Simulation summary

Q: What does LDA give for In1 Pd1 (Pm-3m, no. 221)?
A: The density of states within about 0.2 eV of the Fermi level is 0.336 states/eV per atom, the mean Fermi velocity is 10.75 10⁵ m/s, the shear modulus (Hill average) is 34.40 GPa, the Young's modulus (Hill average) is 95.89 GPa, the elastic constant C11 is 171.1 GPa and the elastic constant C12 is 139.9 GPa.

Q: What does HSE06@PBE give for zinc-blende CdSe (F-43m) (-1.6% biaxial strain in the (001) plane)?
A: The calculated band gap is 1.35 eV.
As measured, unstrained CdSe (zincblende, F-43m) has a band gap of 1.7 eV (300 K).